Relaxed structures from a DFT study of the reaction La-O + HCl → La-Cl + H-O of one molecule with one La-O bond in amorphous La2Si2O7

They can include metastable forms, forms that only their symmetry keeps from distorting, and reference structures, such as a clean host or a free molecule. Many lattices were held, and may come from another functional. Learned potentials proposed many of the starting structures, and made any amorphous part.

A cell of the film after the reaction (1 Cl, 1 H, 20 La, 70 O and 20 Si atoms), relaxed in r2SCAN+rVV10:
112
Lattice="11.8146 0.2902 0.0813 0.3112 12.132 0.1225 0.0809 0.1179 11.0929" pbc="T T T"
O 6.972 2.535 0.112
O 3.99 8.56 0.239
O 6.614 8.194 0.326
La 8.574 6.844 0.557
Si 5.197 7.43 0.553
O 10.919 11.267 0.639
O 10.087 8.766 0.694
O 10.984 2.168 0.937
Si 3.555 10.011 0.966
La 3.429 3.04 1.086
O 1.076 3.569 1.079
O 4.908 10.842 1.216
La 0.62 5.823 1.396
O 7.883 11.615 1.364
Si 7.019 3.227 1.63
O 7.435 4.81 1.647
H 10.812 2.65 1.777
La 0.814 11.974 2.098
O 5.54 2.787 2.155
O 3.19 5.146 2.177
O 5.063 7.15 2.161
O 2.829 9.711 2.418
O 8.158 2.412 2.467
O 1.399 7.501 2.526
La 5.744 0.285 2.596
O 2.921 1.107 2.593
La 9.634 10.29 2.576
O 8.344 7.831 2.787
Si 4.195 6.052 3.032
O 10.651 5.878 3.067
O 12.009 10.1 3.058
Si 1.526 8.924 3.189
O 10.375 12.321 3.248
O 6.716 9.94 3.403
O 5.351 5.148 3.818
Cl 11.756 2.71 3.909
La 7.856 5.605 3.89
Si 7.514 8.657 3.919
Si 2.797 0.369 4.047
O 3.599 6.96 4.204
O 1.727 11.668 4.243
O 4.429 11.564 4.333
La 4.586 9.167 4.377
La 9.177 1.614 4.531
O 6.777 0.598 4.615
Si 10.897 5.877 4.674
O 6.624 7.619 4.736
O 2.001 8.912 4.751
O 8.767 9.323 4.854
O 4.518 3.105 5.156
O 0.551 5.248 5.217
O 10.69 7.474 5.176
Si 5.284 4.519 5.34
O 9.659 4.995 5.31
O 2.687 1.354 5.354
O 6.864 4.287 5.656
Si 9.661 8.457 5.917
Si 6.406 0.507 6.183
Si 3.816 2.121 6.219
La 2.374 6.758 6.152
La 0.907 10.436 6.243
O 4.476 5.374 6.431
O 10.802 12.246 6.557
O 4.978 1.082 6.73
O 4.618 9.194 6.704
O 7.754 1.158 6.82
O 8.684 7.526 6.814
O 6.656 11.049 6.846
O 10.286 2.639 6.879
La 0.626 3.478 6.877
O 10.412 9.477 6.897
O 1.2 8.304 7.391
O 3.051 2.727 7.492
La 8.369 3.935 7.537
Si 10.843 1.263 7.572
O 0.603 1.207 7.728
Si 5.662 9.939 7.651
La 9.031 11.251 7.879
O 1.262 5.424 8.024
O 2.281 10.919 7.974
Si 7.805 7.544 8.209
O 6.881 8.929 8.228
O 10.414 5.168 8.256
O 7.097 6.111 8.288
O 3.304 6.816 8.605
La 11.22 7.517 8.617
O 6.384 3.137 8.711
La 5.007 5.089 8.801
O 10.016 0.792 8.876
La 2.75 0.583 8.971
O 5.024 10.625 8.972
Si 2.175 5.846 9.326
La 2.44 9.071 9.269
O 8.89 7.742 9.393
O 7.008 0.64 9.628
O 11.68 9.658 9.686
O 11.823 3.605 9.818
Si 10.432 4.526 9.758
Si 6.203 2.039 9.889
O 9.177 3.542 9.866
O 2.889 4.619 10.074
O 9.173 10.634 10.086
O 1.244 6.849 10.22
O 4.65 1.849 10.325
La 6.77 10.564 10.741
O 5.226 6.215 10.802
Si 10.589 10.109 10.77
O 1.609 1.472 10.888
O 10.569 5.72 10.858
La 9.029 1.117 11.045
Si 0.568 2.659 11.108
O 2.573 10.818 11.071

A cell of the film after the gas was taken out (20 La, 70 O and 20 Si atoms), relaxed in r2SCAN+rVV10:
110
Lattice="11.8146 0.2902 0.0813 0.3112 12.132 0.1225 0.0809 0.1179 11.0929" pbc="T T T"
Si 0.463 2.466 0.058
O 7.037 2.489 0.174
O 3.943 8.555 0.211
O 6.573 8.249 0.296
La 8.493 6.84 0.497
Si 5.175 7.452 0.522
O 9.998 8.766 0.717
O 10.885 11.22 0.652
O 11.106 1.869 0.795
La 3.38 3.071 1.007
Si 3.53 9.985 0.973
O 1.002 3.512 1.164
O 4.886 10.798 1.26
La 0.594 5.785 1.416
O 7.856 11.697 1.393
Si 6.954 3.28 1.638
O 7.325 4.868 1.554
La 0.849 11.914 1.907
O 5.472 2.799 2.101
O 5.036 7.168 2.131
O 3.151 5.186 2.154
O 2.772 9.645 2.395
La 5.67 0.328 2.573
O 2.912 1.142 2.553
La 9.583 10.376 2.602
O 8.043 2.667 2.692
O 1.265 7.435 2.688
O 8.315 7.691 2.744
Si 4.174 6.068 3.01
O 10.672 5.758 3.139
O 11.972 10.109 3.063
O 10.045 0.287 3.158
Si 1.468 8.908 3.213
O 6.797 9.887 3.393
O 5.321 5.15 3.8
La 7.859 5.496 3.833
Si 7.545 8.558 3.885
Si 2.734 0.41 4.002
O 3.592 6.987 4.187
O 1.609 11.81 4.18
La 4.616 9.164 4.346
O 4.339 11.561 4.298
La 9.101 1.658 4.535
O 6.774 0.568 4.582
Si 10.906 5.727 4.74
O 6.626 7.567 4.724
O 2.007 8.967 4.756
O 8.867 9.167 4.769
O 4.539 3.112 5.157
O 2.66 1.405 5.313
Si 5.253 4.556 5.338
O 9.626 4.862 5.316
O 0.543 4.979 5.25
O 10.799 7.312 5.329
O 6.822 4.35 5.708
Si 9.72 8.37 5.909
La 2.303 6.769 6.099
Si 6.407 0.499 6.155
Si 3.817 2.12 6.191
La 0.931 10.479 6.225
O 4.393 5.394 6.404
O 10.81 12.232 6.534
O 4.962 1.052 6.682
O 4.629 9.229 6.669
O 7.749 1.18 6.774
O 10.353 2.635 6.793
O 8.689 7.48 6.789
O 6.681 11.052 6.835
O 10.418 9.449 6.868
La 0.696 3.487 7.139
O 1.208 8.334 7.381
Si 10.856 1.259 7.531
O 3.097 2.707 7.502
La 8.399 3.939 7.535
Si 5.677 9.943 7.634
O 0.609 1.174 7.759
La 9.043 11.245 7.867
O 2.314 10.941 7.954
O 1.267 5.525 8.063
Si 7.816 7.545 8.18
O 6.886 8.919 8.183
O 10.445 5.155 8.272
O 7.121 6.109 8.304
O 3.331 6.874 8.603
La 11.228 7.534 8.641
O 9.987 0.823 8.819
O 6.426 3.175 8.769
La 5.022 5.116 8.76
La 2.849 0.583 8.975
O 5.048 10.632 8.96
La 2.444 9.102 9.24
Si 2.209 5.927 9.353
O 8.902 7.776 9.356
O 7.061 0.655 9.594
O 11.651 9.645 9.711
Si 10.453 4.547 9.794
Si 6.267 2.041 9.916
O 9.198 3.562 9.886
O 11.855 3.655 9.868
O 2.902 4.662 10.056
O 9.154 10.636 10.072
O 4.718 1.813 10.345
O 1.282 6.905 10.268
O 1.801 1.619 10.815
O 5.233 6.243 10.761
Si 10.538 10.074 10.784
La 6.786 10.632 10.761
O 10.564 5.776 10.854
La 9.149 1.177 11.034
O 2.558 10.849 11.099

A cell of the film after the reaction (1 Cl, 1 H, 20 La, 70 O and 20 Si atoms), relaxed in r2SCAN+rVV10:
112
Lattice="11.8146 0.2902 0.0813 0.3112 12.132 0.1225 0.0809 0.1179 11.0929" pbc="T T T"
Si 0.5 2.526 0.053
O 7.108 2.481 0.239
O 6.582 8.292 0.335
O 3.949 8.618 0.29
La 8.511 6.875 0.507
Si 5.179 7.51 0.579
O 10.927 11.233 0.733
O 11.13 1.942 0.776
O 10.021 8.783 0.788
Si 3.547 10.071 1.033
La 3.386 3.08 1.072
O 1.026 3.613 1.125
O 4.929 10.833 1.34
La 0.604 5.872 1.383
O 7.875 11.725 1.426
O 7.32 4.92 1.511
Si 6.986 3.331 1.664
O 5.502 2.853 2.121
O 3.163 5.205 2.201
O 5.049 7.205 2.187
La 0.747 12.079 2.172
O 2.772 9.744 2.445
La 5.731 0.397 2.612
O 1.293 7.555 2.599
La 9.565 10.393 2.647
O 2.994 1.169 2.661
O 8.06 2.832 2.795
O 8.304 7.644 2.764
O 10.011 0.315 3.149
O 10.619 5.909 3.098
Si 4.191 6.086 3.051
O 11.96 10.174 3.221
Si 1.479 8.979 3.261
O 6.871 9.876 3.415
O 5.341 5.17 3.843
La 7.859 5.451 3.808
Si 7.574 8.524 3.914
Cl 0.133 2.409 4.041
Si 2.851 0.39 4.089
O 3.602 6.995 4.226
La 4.666 9.201 4.296
O 4.485 11.576 4.345
O 1.778 11.705 4.283
H 0.861 4.331 4.438
O 6.827 0.639 4.617
La 9.22 1.754 4.595
Si 10.856 5.85 4.678
O 6.638 7.566 4.767
O 2.041 8.958 4.798
O 8.917 9.121 4.775
O 0.631 5.103 5.014
O 4.483 3.184 5.209
O 9.69 4.931 5.332
O 2.771 1.318 5.442
Si 5.298 4.575 5.385
O 10.887 7.342 5.412
O 6.867 4.306 5.711
Si 9.76 8.39 5.95
Si 6.477 0.539 6.187
Si 3.872 2.146 6.274
La 2.566 6.954 6.272
La 0.979 10.511 6.271
O 4.528 5.448 6.492
O 10.854 12.274 6.584
O 4.65 9.228 6.654
O 5.081 1.16 6.765
O 7.831 1.178 6.825
O 8.744 7.482 6.825
O 6.701 11.08 6.838
O 10.442 9.481 6.897
O 10.345 2.673 6.971
La 0.715 3.455 7.163
O 1.236 8.395 7.459
Si 10.885 1.27 7.612
O 3.117 2.735 7.565
La 8.411 3.974 7.589
Si 5.694 9.96 7.626
O 0.644 1.214 7.816
La 9.07 11.258 7.923
O 1.355 5.543 7.989
O 2.324 10.962 8.044
Si 7.853 7.579 8.207
O 6.909 8.935 8.168
O 10.492 5.204 8.279
O 7.173 6.138 8.375
La 11.251 7.563 8.636
O 3.374 6.929 8.668
O 10.062 0.768 8.901
O 6.469 3.208 8.851
La 5.071 5.139 8.86
La 2.888 0.594 9.048
O 5.082 10.648 8.96
Si 2.236 5.934 9.336
O 8.938 7.85 9.376
La 2.395 9.156 9.374
O 7.109 0.677 9.626
O 11.898 3.699 9.845
Si 10.487 4.581 9.797
O 11.67 9.644 9.788
O 9.236 3.593 9.891
Si 6.318 2.054 9.98
O 2.931 4.681 10.05
O 9.18 10.66 10.146
O 1.273 6.887 10.239
O 4.776 1.819 10.424
O 1.857 1.699 10.845
O 5.219 6.298 10.824
La 6.79 10.674 10.795
O 10.582 5.806 10.862
Si 10.564 10.097 10.861
La 9.202 1.168 11.072
O 2.632 10.937 11.111

A cell of the film after the reaction (1 Cl, 1 H, 20 La, 70 O and 20 Si atoms), relaxed in r2SCAN+rVV10:
112
Lattice="11.8146 0.2902 0.0813 0.3112 12.132 0.1225 0.0809 0.1179 11.0929" pbc="T T T"
Si 0.499 2.465 0.067
O 7.041 2.531 0.211
O 4.031 8.546 0.262
O 6.659 8.212 0.371
La 8.606 6.832 0.619
Si 5.252 7.429 0.587
O 10.111 8.741 0.715
O 10.92 11.23 0.7
O 11.165 1.841 0.821
Si 3.619 9.97 1.03
La 3.426 3.062 1.08
O 1.067 3.52 1.143
O 4.957 10.82 1.276
La 0.644 5.773 1.464
O 7.995 11.604 1.48
Si 7.018 3.232 1.726
O 7.459 4.809 1.738
La 1.045 11.933 1.8
O 5.524 2.793 2.195
O 3.203 5.176 2.222
O 5.102 7.155 2.195
O 2.88 9.647 2.468
O 2.905 1.096 2.564
O 8.108 2.409 2.627
O 1.345 7.479 2.642
La 9.703 10.221 2.603
La 5.767 0.294 2.661
O 8.363 7.954 2.845
O 12.052 10.141 3.019
O 10.616 5.919 3.116
Si 4.216 6.076 3.072
Si 1.529 8.928 3.235
O 6.678 10.002 3.513
O 10.438 12.284 3.625
O 5.378 5.176 3.86
La 7.869 5.683 3.946
Si 2.731 0.39 4.031
Si 7.518 8.737 4.001
H 11.27 12.2 4.13
Cl 11.716 2.773 4.199
O 3.623 6.995 4.242
O 1.632 11.733 4.186
O 4.357 11.573 4.345
La 4.581 9.201 4.468
O 6.724 0.672 4.695
La 9.067 1.851 4.719
Si 10.89 5.942 4.718
O 6.651 7.663 4.798
O 1.992 8.965 4.803
O 8.758 9.41 4.943
O 4.546 3.104 5.154
O 10.656 7.55 5.177
O 2.674 1.375 5.342
O 0.545 5.353 5.276
Si 5.322 4.511 5.365
O 9.661 5.059 5.385
O 6.908 4.257 5.666
Si 9.671 8.525 5.98
Si 3.792 2.152 6.205
La 2.393 6.783 6.196
Si 6.373 0.556 6.26
La 0.94 10.493 6.319
O 4.519 5.361 6.463
O 10.802 12.308 6.592
O 4.928 1.113 6.797
O 4.629 9.223 6.808
O 7.723 1.22 6.882
La 0.59 3.527 6.904
O 8.71 7.583 6.885
O 6.643 11.1 6.918
O 10.232 2.684 6.998
O 10.447 9.527 6.958
O 1.238 8.348 7.441
O 3.036 2.786 7.47
Si 10.852 1.302 7.629
La 8.386 4.063 7.646
O 0.615 1.25 7.745
Si 5.679 9.98 7.74
La 9.036 11.307 7.918
O 2.323 10.968 8.023
O 1.287 5.473 8.07
O 10.462 5.204 8.33
O 7.077 6.168 8.302
Si 7.818 7.587 8.271
O 6.919 8.987 8.302
O 3.338 6.846 8.646
La 11.255 7.546 8.69
O 6.469 3.187 8.807
La 5.011 5.086 8.84
La 2.859 0.673 8.942
O 10.053 0.787 8.933
O 5.053 10.667 9.064
La 2.491 9.104 9.299
Si 2.201 5.886 9.373
O 8.902 7.713 9.461
O 7.073 0.661 9.69
Si 10.504 4.554 9.836
O 11.745 9.676 9.75
O 11.878 3.636 9.883
Si 6.287 2.065 9.965
O 9.222 3.604 9.955
O 2.924 4.659 10.114
O 9.208 10.592 10.092
O 4.72 1.89 10.35
O 1.286 6.882 10.283
O 5.302 6.214 10.835
Si 10.611 10.095 10.8
La 6.854 10.6 10.82
O 1.825 1.581 10.851
O 10.626 5.772 10.913
La 9.167 1.207 11.125
O 2.6 10.817 11.188

A cell of the film with the gas or its products, at a minimum along the reaction's path (1 Cl, 1 H, 20 La, 70 O and 20 Si atoms), relaxed in r2SCAN+rVV10:
112
Lattice="11.8146 0.2902 0.0813 0.3112 12.132 0.1225 0.0809 0.1179 11.0929" pbc="T T T"
Si 0.381 2.571 0.17
O 3.901 8.483 0.229
H 11.927 8.95 0.191
O 6.916 2.44 0.315
La 8.078 6.361 0.251
O 6.517 8.183 0.277
O 11.035 11.546 0.501
Si 5.123 7.394 0.569
O 11.016 2.083 1.014
Si 3.532 9.915 1.025
La 3.326 3.169 1.054
O 0.992 3.687 1.156
Cl 10.213 8.247 1.235
O 4.913 10.694 1.314
O 7.925 11.808 1.425
O 7.089 4.768 1.678
La 0.414 5.861 1.693
Si 6.802 3.188 1.792
La 0.903 12.058 1.968
O 4.955 7.159 2.181
O 5.333 2.701 2.256
O 3.009 5.27 2.297
O 2.79 9.504 2.444
La 5.612 0.279 2.594
O 2.831 1.15 2.6
O 7.925 7.284 2.566
La 9.56 10.621 2.671
O 7.933 2.657 2.834
O 12.019 10.193 2.917
Si 4.071 6.144 3.117
O 10.111 0.402 3.224
O 1.087 7.425 3.219
O 6.947 9.83 3.194
Si 1.434 8.988 3.34
O 10.497 5.644 3.373
Si 7.517 8.406 3.66
O 5.149 5.17 3.939
La 7.658 5.438 3.952
Si 2.682 0.431 4.065
O 3.552 7.12 4.289
O 4.297 11.579 4.329
O 1.551 11.856 4.256
O 8.988 8.793 4.432
La 4.64 9.195 4.524
O 6.84 0.427 4.566
La 9.174 1.766 4.641
O 6.55 7.661 4.702
O 1.953 9.174 4.886
Si 10.723 5.606 4.967
O 4.566 3.082 5.287
O 2.626 1.441 5.361
O 0.378 4.807 5.379
Si 4.998 4.629 5.494
O 9.373 4.84 5.515
O 10.792 7.177 5.632
La 1.855 6.845 5.87
Si 9.661 8.348 5.86
Si 6.424 0.493 6.125
O 6.507 4.642 6.105
Si 3.821 2.05 6.264
O 10.372 0.33 6.416
O 3.906 5.362 6.419
La 0.82 10.655 6.454
O 4.951 0.943 6.643
O 10.278 9.607 6.619
O 7.678 1.328 6.737
O 10.447 2.82 6.787
O 8.528 7.618 6.772
O 4.702 9.238 6.875
O 6.746 11.068 6.881
La 0.833 3.499 7.311
O 1.147 8.393 7.52
Si 10.775 1.427 7.597
O 3.143 2.579 7.619
La 8.359 3.865 7.66
Si 5.766 10.021 7.767
O 0.532 1.191 7.881
O 2.502 11.023 7.932
La 9.068 11.358 7.929
O 1.273 5.618 8.166
Si 7.883 7.653 8.268
O 10.404 5.217 8.362
O 6.98 9.044 8.369
O 7.179 6.24 8.594
La 5.035 5.186 8.678
O 9.68 1.336 8.793
O 3.401 6.883 8.832
O 11.375 11.176 8.764
O 6.33 3.171 8.928
La 11.299 7.519 8.874
La 2.762 9.132 9.104
O 5.129 10.691 9.097
La 2.825 0.587 9.152
O 9.023 7.851 9.389
Si 2.244 5.912 9.479
O 7.017 0.644 9.686
O 11.722 3.633 9.934
Si 10.403 4.637 9.882
Si 6.173 1.993 10.03
O 2.965 4.565 10.001
O 9.011 3.862 10.104
O 9.327 10.601 10.166
Si 10.963 10.771 10.256
O 12.024 9.474 10.397
O 4.643 1.737 10.496
O 1.316 6.772 10.493
O 5.302 6.13 10.874
La 6.924 10.562 10.868
O 1.682 1.663 10.966
O 10.559 5.831 10.953
La 9.118 1.4 11.116
O 2.614 10.837 11.14

A cell of the film after the reaction (1 Cl, 1 H, 20 La, 70 O and 20 Si atoms), relaxed in r2SCAN+rVV10:
112
Lattice="11.8146 0.2902 0.0813 0.3112 12.132 0.1225 0.0809 0.1179 11.0929" pbc="T T T"
Si 0.381 2.572 0.168
O 3.901 8.475 0.236
H 11.933 8.948 0.174
O 6.906 2.453 0.298
La 8.098 6.357 0.254
O 6.517 8.162 0.26
O 11.026 11.546 0.509
Si 5.123 7.38 0.568
O 11.019 2.085 1.016
La 3.327 3.176 1.046
Si 3.534 9.908 1.031
O 0.993 3.693 1.148
Cl 10.227 8.249 1.233
O 4.915 10.687 1.323
O 7.927 11.812 1.419
O 7.109 4.766 1.693
La 0.43 5.87 1.687
Si 6.805 3.188 1.783
La 0.904 12.061 1.972
O 4.969 7.154 2.184
O 5.332 2.712 2.251
O 3.015 5.276 2.299
O 2.793 9.5 2.452
La 5.619 0.286 2.593
O 2.827 1.157 2.594
O 7.936 7.305 2.569
La 9.567 10.622 2.664
O 7.935 2.613 2.799
O 12.024 10.197 2.928
Si 4.08 6.146 3.121
O 10.109 0.402 3.229
O 1.091 7.425 3.234
O 6.962 9.851 3.191
Si 1.437 8.989 3.348
O 10.509 5.657 3.361
Si 7.522 8.425 3.662
O 5.154 5.167 3.942
La 7.657 5.464 3.958
Si 2.683 0.445 4.063
O 3.564 7.125 4.291
O 4.298 11.593 4.33
O 1.551 11.87 4.263
O 8.988 8.807 4.45
La 4.635 9.208 4.527
O 6.82 0.432 4.574
La 9.159 1.762 4.642
O 6.548 7.681 4.699
O 1.959 9.18 4.893
Si 10.729 5.604 4.955
O 2.632 1.468 5.348
O 4.61 3.07 5.307
O 0.384 4.805 5.368
Si 5.011 4.627 5.498
O 9.381 4.826 5.494
O 10.787 7.171 5.632
La 1.862 6.843 5.867
Si 9.653 8.337 5.874
Si 6.409 0.49 6.135
O 6.519 4.671 6.108
Si 3.825 2.052 6.269
O 10.356 0.322 6.42
O 3.906 5.348 6.416
La 0.814 10.655 6.461
O 4.932 0.924 6.659
O 7.661 1.328 6.745
O 10.267 9.578 6.666
O 10.441 2.812 6.777
O 8.516 7.589 6.771
O 4.697 9.233 6.878
O 6.741 11.061 6.882
La 0.827 3.496 7.302
O 1.151 8.396 7.515
Si 10.766 1.423 7.596
O 3.14 2.583 7.62
La 8.363 3.864 7.659
Si 5.764 10.013 7.77
O 0.525 1.189 7.87
O 2.492 11.021 7.94
La 9.054 11.362 7.942
O 1.265 5.618 8.158
Si 7.878 7.643 8.271
O 10.409 5.209 8.352
O 6.98 9.037 8.369
O 7.171 6.235 8.611
La 5.031 5.174 8.681
O 9.668 1.352 8.794
O 3.402 6.879 8.814
O 11.367 11.2 8.772
O 6.331 3.16 8.908
La 11.296 7.525 8.858
La 2.764 9.126 9.108
O 5.128 10.678 9.104
La 2.821 0.587 9.151
O 9.023 7.841 9.387
Si 2.241 5.914 9.466
O 7.012 0.635 9.688
O 11.721 3.628 9.93
Si 10.409 4.641 9.877
Si 6.17 1.99 10.018
O 2.955 4.564 9.99
O 9.01 3.882 10.113
O 9.325 10.589 10.17
Si 10.959 10.775 10.259
O 12.022 9.48 10.384
O 4.638 1.739 10.482
O 1.324 6.786 10.481
O 10.576 5.841 10.94
O 5.281 6.108 10.885
La 6.923 10.551 10.876
O 1.681 1.663 10.965
La 9.113 1.412 11.128
O 2.614 10.831 11.149

A cell of the film with the gas or its products, at a minimum along the reaction's path (1 Cl, 1 H, 20 La, 70 O and 20 Si atoms), relaxed in r2SCAN+rVV10:
112
Lattice="11.6534 -0.298 -0.0912 -0.302 11.5676 0.1782 -0.0929 0.1776 11.7196" pbc="T T T"
O 10.638 2.631 0.128
O 1.059 4.62 0.125
La 6.529 5.556 0.092
O 4.764 3.544 0.297
O 1.46 2.116 0.649
La 8.21 2.014 0.755
La 9.228 8.739 0.771
Si 0.417 3.315 0.883
O 9.624 11.23 1.149
O 11.045 6.061 1.239
O 5.48 7.987 1.224
La 3.169 7.492 1.258
Cl 0.466 9.37 1.337
O 3.579 10.642 1.575
O 5.986 1.504 1.712
Si 5.336 2.975 1.69
O 6.613 3.964 1.989
O 7.504 6.605 2.075
Si 6.569 7.935 2.429
O 7.575 9.225 2.356
O 0.284 3.738 2.477
O 3.607 5.662 2.517
Si 9.852 0.014 2.557
O 8.369 0.561 2.84
O 9.189 3.175 2.765
Si 10.936 6.425 2.815
O 10.941 1.206 2.885
O 4.27 3.084 2.94
O 10.106 7.786 3.007
Si 3.171 10.4 3.135
Si 10.673 2.811 3.245
O 2.679 8.84 3.322
H 1.632 7.515 3.415
O 1.847 11.329 3.366
O 0.837 6.94 3.584
Si 3.951 4.587 3.651
La 7.825 4.868 3.75
O 10.046 10.377 3.662
O 10.398 5.28 3.796
O 6.16 7.86 4.002
La 6.357 0.793 4.053
La 0.392 9.579 4.176
O 4.306 10.83 4.179
La 1.882 1.742 4.292
O 2.652 4.136 4.572
O 5.198 4.987 4.611
La 8.442 8.953 4.649
O 11.15 2.818 4.808
O 7.146 2.667 5.325
La 0.728 5.156 5.428
O 8.117 6.755 5.634
O 7.996 11.147 5.643
O 3.594 1.642 5.689
O 0.935 11.138 5.848
O 10.523 8.6 5.858
O 8.741 4.387 6.169
La 5.613 6.996 6.183
O 3.277 6.133 6.443
La 9.657 1.436 6.504
O 1.173 7.694 6.478
O 5.69 11.48 6.537
O 10.624 6.119 6.586
Si 7.376 3.524 6.696
Si 8.978 5.91 6.713
O 3.649 8.705 6.669
La 4 3.676 6.874
Si 11.267 7.617 6.868
Si 7.052 10.752 6.928
La 3.473 11.084 6.882
O 0.772 1.599 6.972
O 6.222 4.569 7.08
Si 2.706 7.488 7.101
O 7.114 9.141 7.133
O 1.618 3.982 7.324
Si 0.332 11.504 7.326
O 10.426 11.053 7.575
O 10.771 3.071 7.819
O 8.03 2.649 7.862
O 8.098 -0.077 8.022
Si 0.654 2.889 8.007
O 8.616 6.18 8.239
O 11.143 8.028 8.383
O 1.398 10.861 8.353
O 5.195 7.121 8.641
O 4.261 1.908 8.712
O 2.595 7.303 8.749
La 8.903 8.622 9.012
O 4.741 10.862 9.053
O 3.7 4.83 9.17
Si 3.915 6.41 9.379
Si 5.053 0.767 9.538
O 0.969 2.412 9.507
Si 7.937 0.29 9.625
La 9.402 4.052 9.572
O 6.586 1.163 9.954
O 9.143 1.219 10.15
La 0.98 9.221 10.088
O 10.682 5.8 10.393
La 5.548 8.932 10.36
O 10.372 9.632 10.527
O 7.504 10.387 10.482
La 2.97 3.043 10.633
O 4.216 6.767 10.944
O 7.684 7.731 10.866
La 11.37 0.505 10.957
O 4.28 0.679 11.003
O 3.329 9.529 11.13
O 7.805 4.067 11.158
O 1.56 11.391 11.249
O 1.282 7.284 11.423
Si 0.113 6.205 11.634
Si 3.037 11.02 11.749

A cell of the film after the reaction (1 Cl, 1 H, 20 La, 70 O and 20 Si atoms), relaxed in r2SCAN+rVV10:
112
Lattice="11.6534 -0.298 -0.0912 -0.302 11.5676 0.1782 -0.0929 0.1776 11.7196" pbc="T T T"
O 10.604 2.59 0.098
O 1.048 4.569 0.134
O 4.723 3.58 0.235
La 8.188 1.891 0.694
O 1.427 2.082 0.658
La 9.344 8.57 0.807
Si 0.373 3.27 0.881
O 9.621 11.085 1.094
O 11.039 6.016 1.249
O 5.556 7.864 1.244
La 3.202 7.593 1.318
Cl 0.555 9.351 1.324
O 3.626 10.873 1.563
Si 5.223 3.192 1.716
O 6.035 1.801 1.848
O 7.753 6.619 1.919
O 6.291 4.379 2.059
Si 6.716 7.841 2.376
O 7.653 9.175 2.351
Si 9.86 -0.104 2.498
O 0.156 3.722 2.459
O 10.849 1.186 2.739
O 9.018 3.109 2.731
O 8.351 0.401 2.761
O 4.004 3.248 2.828
O 3.083 5.803 2.798
Si 10.957 6.269 2.854
O 10.245 7.698 3.088
Si 3.197 10.544 3.098
Si 10.524 2.758 3.18
H 1.74 6.285 3.256
O 2.847 8.965 3.262
O 1.788 11.331 3.333
O 0.846 6.705 3.607
O 10.155 10.313 3.618
Si 3.683 4.625 3.732
La 7.752 4.943 3.74
O 10.262 5.159 3.785
O 6.342 7.603 3.938
La 6.435 0.815 4.047
La 0.552 9.39 4.148
O 4.282 11.025 4.169
La 1.772 1.684 4.302
O 4.98 4.969 4.638
O 2.45 4.08 4.686
La 8.541 8.933 4.654
O 10.985 2.683 4.754
O 7.154 2.652 5.373
La 0.472 4.963 5.588
O 8.012 11.127 5.615
O 3.495 1.646 5.707
O 8.12 6.798 5.74
O 0.907 11.092 5.831
O 10.593 8.602 5.854
O 8.748 4.409 6.152
La 5.604 6.985 6.189
La 9.635 1.409 6.532
O 3.334 6.116 6.532
O 1.182 7.623 6.478
O 5.678 11.431 6.48
O 10.592 6.143 6.633
O 3.625 8.706 6.636
Si 7.396 3.553 6.712
La 3.989 3.683 6.847
Si 8.954 5.902 6.787
Si 11.297 7.616 6.879
Si 7.047 10.734 6.889
La 3.455 11.109 6.86
O 0.685 1.552 6.989
O 6.239 4.617 7.027
Si 2.713 7.477 7.108
O 7.124 9.139 7.147
Si 0.29 11.436 7.308
O 1.672 3.909 7.419
O 10.385 10.977 7.572
O 10.814 3.181 7.683
O 8.059 -0.012 7.95
O 8.053 2.714 7.904
Si 0.633 2.849 8.024
O 8.625 6.096 8.329
O 1.372 10.828 8.34
O 11.19 8.024 8.395
O 4.287 1.942 8.674
O 5.212 7.132 8.652
O 2.61 7.346 8.767
La 8.945 8.623 9.016
O 4.742 10.896 9.039
O 3.706 4.855 9.204
Si 3.921 6.434 9.398
Si 5.072 0.809 9.508
O 0.835 2.389 9.541
Si 7.948 0.298 9.56
La 9.479 3.99 9.628
O 6.613 1.175 9.95
O 9.181 1.195 10.075
La 1.036 9.188 10.095
La 5.572 8.95 10.319
O 10.719 5.798 10.407
O 7.518 10.386 10.378
O 10.422 9.559 10.548
La 2.93 3.058 10.605
O 7.717 7.747 10.832
La 11.375 0.429 10.98
O 4.297 0.76 10.967
O 4.226 6.823 10.953
O 7.83 3.996 11.207
O 3.402 9.584 11.197
O 1.595 11.404 11.195
O 1.325 7.252 11.476
La 6.495 5.762 11.696
Si 0.145 6.18 11.658
Si 3.072 11.098 11.734
